DFT results

* NaMo$_{6}$Se$_{8}$ (space group R$\bar{3}$, no. 148), biaxial ε$_{∥}$ = +1%, (10$\bar{1}$0) plane: GFN1-xTB (tight binding) density of states within about 0.4 eV of the Fermi energy 0.910 states/eV per atom, E(ε) − E(0) 1.335 meV atom⁻¹, ⟨σ$_{∥}$⟩ (tension positive) 0.999 GPa
* ordered In$_{0.5}$Ga$_{0.5}$S (space group P$\bar{6}$m2, no. 187): PET-OMat-S+D3(BJ) (machine-learned potential) bulk modulus K 32 GPa
* tetragonal ZrO$_{2}$, biaxial ε$_{∥}$ = -2%, (110) plane: rigid-ion Morse (force field) (remark: doubtful) E(ε) − E(0) 21.56 meV atom⁻¹, ⟨σ$_{∥}$⟩ (tension positive) -16.22 GPa
* TaMoSe4 (space group P2/m), at 1 GPa: rev-vdW-DF2 maximum distance from Se to its first-shell neighbors 2.589 angstrom, volume change -2.284 %